{"compound": "Mg(SH)Cl", "space_group": "P63mc", "method": "r²SCAN+rVV10", "magnetic moment [Bohr magnetons per atom]": 0.00}
{"compound": "CaCu2Al3", "space_group": "P6/mmm", "method": "r2SCAN", "magnetic moment [Bohr magnetons per atom]": 0.00}
{"compound": "TiWB", "space_group": "Fmmm", "method": "r2SCAN", "magnetic moment [Bohr magnetons per atom]": 0.00}
{"compound": "Y2MnFeO6", "space_group": "P21/c", "method": "r2SCAN", "remark": "the magnetic order is undecided", "magnetic moment [Bohr magnetons per atom]": 0.10}
{"compound": "Ge32AsSe31", "space_group": "Pm-3m", "method": "r2SCAN", "magnetic moment [Bohr magnetons per atom]": 0.00}
{"compound": "CaSnO2", "space_group": "Pmmn", "method": "r²SCAN+rVV10", "magnetic moment [Bohr magnetons per atom]": 0.00}
{"compound": "YTa3O9", "space_group": "P21/m", "method": "r2SCAN", "magnetic moment [Bohr magnetons per atom]": 0.00}
{"compound": "Hf12Sn3OsO32", "space_group": "C2", "method": "r2SCAN", "remark": "the magnetic order is undecided", "magnetic moment [Bohr magnetons per atom]": 0.04}
{"compound": "Sc8Te", "space_group": "I4/mmm", "method": "r2SCAN", "magnetic moment [Bohr magnetons per atom]": 0.03}
{"compound": "ordered In0.5Ga0.5N", "space_group": "Pna21", "method": "r²SCAN+rVV10", "magnetic moment [Bohr magnetons per atom]": 0.00}
{"compound": "CoAl2", "space_group": "Fm-3m", "method": "r2SCAN", "magnetic moment [Bohr magnetons per atom]": 0.00}
{"compound": "Sc5SbTe5", "space_group": "Cm", "method": "r2SCAN", "magnetic moment [Bohr magnetons per atom]": 0.00}
{"compound": "Ga4SnSb2Te", "space_group": "I-4", "method": "r2SCAN", "magnetic moment [Bohr magnetons per atom]": 0.00}
{"compound": "CsLa3O5", "space_group": "Pnma", "method": "HSE06", "magnetic moment [Bohr magnetons per atom]": 0.00}
{"compound": "Nb18VGa11", "space_group": "C2", "method": "PBEsol", "magnetic moment [Bohr magnetons per atom]": 0.00}
{"compound": "Pd4Ge", "space_group": "P-1", "method": "PBEsol", "magnetic moment [Bohr magnetons per atom]": 0.00}
{"compound": "Pt7In3", "space_group": "C2/m", "method": "r2SCAN", "magnetic moment [Bohr magnetons per atom]": 0.00}
{"compound": "Li3Mn(IO3)6", "space_group": "P-1", "method": "r2SCAN", "magnetic moment [Bohr magnetons per atom]": 0.00}
{"compound": "Hf2TcIr", "space_group": "Fm-3m", "method": "r2SCAN", "magnetic moment [Bohr magnetons per atom]": 0.00}
{"compound": "Li2MnF4", "space_group": "C2/c", "method": "r²SCAN+U", "remark": "the magnetic order is undecided", "magnetic moment [Bohr magnetons per atom]": 0.71}
{"compound": "beta-Nb2C", "method": "PBEsol", "magnetic moment [Bohr magnetons per atom]": 0.00}
{"compound": "Zn12ZrSi5O24", "space_group": "P1", "method": "r²SCANh", "magnetic moment [Bohr magnetons per atom]": 0.00}
{"compound": "CaNb15C8", "space_group": "Cm", "method": "r2SCAN", "magnetic moment [Bohr magnetons per atom]": 0.00}
{"compound": "Zr2TiGaC2", "space_group": "P63/mmc", "method": "r2SCAN", "magnetic moment [Bohr magnetons per atom]": 0.00}
{"compound": "Ta2Al3", "space_group": "C2/m", "method": "r2SCAN", "magnetic moment [Bohr magnetons per atom]": 0.00}
{"compound": "RbSn3As3", "space_group": "Pnma", "method": "HSEsol", "magnetic moment [Bohr magnetons per atom]": 0.00}
{"compound": "Pr4RuAg", "space_group": "F-43m", "method": "r²SCAN+rVV10", "remark": "4f moments left out", "magnetic moment [Bohr magnetons per atom]": 0.00}
{"compound": "Mg32C15Sb", "space_group": "Im-3m", "method": "r²SCANh", "magnetic moment [Bohr magnetons per atom]": 0.00}
{"compound": "YNi5B2", "space_group": "Immm", "method": "r2SCAN", "magnetic moment [Bohr magnetons per atom]": 0.00}
{"compound": "Ag16Ga8B8TeSe31", "space_group": "P1", "method": "HSE06", "magnetic moment [Bohr magnetons per atom]": 0.00}
{"compound": "CaLa2SnO6", "space_group": "R-3", "method": "HSE06", "magnetic moment [Bohr magnetons per atom]": 0.00}
{"compound": "Li32TiTa31O64", "space_group": "P-6m2", "method": "r2SCAN", "magnetic moment [Bohr magnetons per atom]": 0.00}